First-principles data

DFT (r2SCAN) gives MgZrGa2 (space group P4/mmm, no. 123) a ρ of 5.94 g/cc, a ΔE vs. competing phases of 5 meV atom⁻¹, a crystal binding energy relative to isolated atoms of 3.75 eV per atom and a Fermi-level density of states of 0.27 per eV per atom. DFT (r2SCAN) gives MgCd3S4 (space group Pmn21, no. 31) a ρ of 4.13 g/cc, a ΔE vs. competing phases of 5 meV atom⁻¹ and a crystal binding energy relative to isolated atoms of 3.10 eV per atom. DFT (r2SCAN) gives IrCu72Si23 (space group P-6m2) a ρ of 8.02 g/cc, a ΔE vs. competing phases of 51 meV atom⁻¹, a crystal binding energy relative to isolated atoms of 4.16 eV per atom and a Fermi-level density of states of 0.27 per eV per atom. DFT (r2SCAN) predicts that ThRh2Si2 (space group I4/mmm, no. 139) has a ρ of 9.61 g/cc, a ΔE vs. competing phases of -62 meV atom⁻¹, a crystal binding energy relative to isolated atoms of 6.36 eV per atom and a Fermi-level density of states of 0.55 per eV per atom. DFT (r2SCAN) predicts that NbVC2 (space group R-3m, no. 166) has a ρ of 6.88 g/cc, a ΔE vs. competing phases of 84 meV atom⁻¹, a crystal binding energy relative to isolated atoms of 7.12 eV per atom and a Fermi-level density of states of 0.39 per eV per atom. DFT (r2SCAN) gives CaNiGe2 (space group Cmcm, no. 63) a ρ of 5.56 g/cc, a ΔE vs. competing phases of -12 meV atom⁻¹, a crystal binding energy relative to isolated atoms of 4.19 eV per atom and a Fermi-level density of states of 0.42 per eV per atom. r2SCAN+rVV10 gives Y2Ag2InSn (space group P3m1, no. 156) a ρ of 7.37 g/cc, a ΔE vs. competing phases of 23 meV atom⁻¹, a crystal binding energy relative to isolated atoms of 4.10 eV per atom and a Fermi-level density of states of 0.43 per eV per atom. r2SCAN+rVV10 gives Ni4Cu5 (space group I4/mmm, no. 139) a ρ of 9.40 g/cc, a ΔE vs. competing phases of 45 meV atom⁻¹, a crystal binding energy relative to isolated atoms of 4.43 eV per atom and a Fermi-level density of states of 0.59 per eV per atom. DFT (r2SCAN) predicts that AgAlSnSe4 (space group I-4) has a ρ of 4.92 g/cc, a ΔE vs. competing phases of 4 meV atom⁻¹ and a crystal binding energy relative to isolated atoms of 3.43 eV per atom. DFT (r2SCAN) gives Sc8NiIn23 (space group P4/mmm, no. 123) a ρ of 7.21 g/cc, a ΔE vs. competing phases of 16 meV atom⁻¹, a crystal binding energy relative to isolated atoms of 3.27 eV per atom and a Fermi-level density of states of 0.35 per eV per atom. DFT (r2SCAN) predicts that SiTeS (space group P21/c, no. 14) has a ρ of 3.32 g/cc, a ΔE vs. competing phases of 24 meV atom⁻¹ and a crystal binding energy relative to isolated atoms of 3.71 eV per atom. r2SCAN+rVV10 predicts that Pb5Bi4 (space group C2/m, no. 12) has a ρ of 11.08 g/cc, a ΔE vs. competing phases of 61 meV atom⁻¹, a crystal binding energy relative to isolated atoms of 2.79 eV per atom and a Fermi-level density of states of 0.51 per eV per atom. DFT (r2SCAN) gives NbMo2Re (space group F-43m) a ρ of 12.30 g/cc, a ΔE vs. competing phases of 28 meV atom⁻¹, a crystal binding energy relative to isolated atoms of 6.46 eV per atom and a Fermi-level density of states of 0.36 per eV per atom. DFT (r2SCAN) gives Zr6FeGa2 (space group P-62m, no. 189) a ρ of 6.88 g/cc, a ΔE vs. competing phases of 40 meV atom⁻¹, a crystal binding energy relative to isolated atoms of 5.29 eV per atom and a Fermi-level density of states of 0.94 per eV per atom. DFT (r2SCAN) gives AgSn11O24 (space group P2/m) a ρ of 6.85 g/cc, a ΔE vs. competing phases of 51 meV atom⁻¹ and a crystal binding energy relative to isolated atoms of 4.64 eV per atom. DFT (r2SCAN) predicts that Zr5Co4Ni (space group C2/m, no. 12) has a ρ of 7.60 g/cc, a ΔE vs. competing phases of 81 meV atom⁻¹, a crystal binding energy relative to isolated atoms of 5.47 eV per atom and a Fermi-level density of states of 0.68 per eV per atom. DFT (r2SCAN) predicts that Ca2LuSbO6 (space group R-3, no. 148) has a ρ of 6.02 g/cc, a ΔE vs. competing phases of 27 meV atom⁻¹ and a crystal binding energy relative to isolated atoms of 5.73 eV per atom. In experiments on PbS (Fm-3m), the density is 7500 kg/m³, or 7.5 g/cm³ (cubic, 299 K) and the cohesive energy is 574.2 kJ/mol (298.15 K, atomisation enthalpy at 298 K). r2SCAN+rVV10 gives galena (PbS) a ρ of 7.58 g/cc and a crystal binding energy relative to isolated atoms of 3.76 eV per atom. As measured, Ag2In2SiS6 (Cc) has a density of 4.443 g/cm³ (monoclinic, calculated from X-ray cell). r2SCAN+rVV10 gives Ag2In2SiS6 (space group Cc) a ρ of 4.46 g/cc, a ΔE vs. competing phases of -15 meV atom⁻¹ and a crystal binding energy relative to isolated atoms of 3.79 eV per atom. DFT (r2SCAN) predicts that NiZnSn (space group F-43m, no. 216) has a ρ of 7.93 g/cc, a ΔE vs. competing phases of 36 meV atom⁻¹, a crystal binding energy relative to isolated atoms of 3.29 eV per atom and a Fermi-level density of states of 0.41 per eV per atom. DFT (r2SCAN) predicts that BaIn2O4 (space group P21/c, no. 14) has a ρ of 6.91 g/cc, a ΔE vs. competing phases of 20 meV atom⁻¹ and a crystal binding energy relative to isolated atoms of 4.75 eV per atom. DFT (r2SCAN) gives Y2Pd4Zn3 (space group Cmce) a ρ of 8.41 g/cc, a ΔE vs. competing phases of 10 meV atom⁻¹, a crystal binding energy relative to isolated atoms of 3.99 eV per atom and a Fermi-level density of states of 0.38 per eV per atom. r2SCAN+rVV10 gives NaAg8Al4 (space group I4/mmm, no. 139) a ρ of 7.32 g/cc, a ΔE vs. competing phases of -5 meV atom⁻¹, a crystal binding energy relative to isolated atoms of 3.26 eV per atom and a Fermi-level density of states of 0.21 per eV per atom. DFT (r2SCAN) predicts that HfTi3N2 (space group Amm2) has a ρ of 7.42 g/cc, a ΔE vs. competing phases of 29 meV atom⁻¹, a crystal binding energy relative to isolated atoms of 6.41 eV per atom and a Fermi-level density of states of 0.45 per eV per atom. DFT (r2SCAN) predicts that YCuSn2 (space group Cmcm, no. 63) has a ρ of 7.11 g/cc, a ΔE vs. competing phases of 116 meV atom⁻¹, a crystal binding energy relative to isolated atoms of 4.03 eV per atom and a Fermi-level density of states of 0.31 per eV per atom. DFT (r2SCAN) gives HfWRe (space group I4mm, no. 107) a ρ of 17.89 g/cc, a crystal binding energy relative to isolated atoms of 7.51 eV per atom and a Fermi-level density of states of 0.358 per eV per atom. r2SCAN+rVV10 predicts that CdZn3Se4 (space group P-43m, no. 215) has a ρ of 5.44 g/cc, a ΔE vs. competing phases of 14 meV atom⁻¹ and a crystal binding energy relative to isolated atoms of 2.94 eV per atom. DFT (r2SCAN) predicts that ZnHfN2 (space group Pna21, no. 33) has a ρ of 8.44 g/cc, a ΔE vs. competing phases of 56 meV atom⁻¹ and a crystal binding energy relative to isolated atoms of 5.47 eV per atom. Measurements on Cu2GeTe3 (ZnS type) find a density of 6.11 g/cm³ (X-ray). r2SCAN+rVV10 gives Cu2GeTe3 (space group Cc, no. 9) a ρ of 6.11 g/cc, a ΔE vs. competing phases of 17 meV atom⁻¹ and a crystal binding energy relative to isolated atoms of 3.40 eV per atom. DFT (r2SCAN) predicts that Ba24NbMo7O48 (space group P1, no. 1) has a ρ of 6.15 g/cc, a ΔE vs. competing phases of 11 meV atom⁻¹ and a crystal binding energy relative to isolated atoms of 5.71 eV per atom. vdW-DF-cx predicts that Ta2CSe2 (space group P-3m1, no. 164) has a ρ of 10.43 g/cc, a ΔE vs. competing phases of -84 meV atom⁻¹ and a Fermi-level density of states of 0.17 per eV per atom. r2SCAN+rVV10 predicts that Rb2AgTaS4 (space group Fddd, no. 70) has a ρ of 4.20 g/cc, a ΔE vs. competing phases of -9 meV atom⁻¹ and a crystal binding energy relative to isolated atoms of 4.37 eV per atom.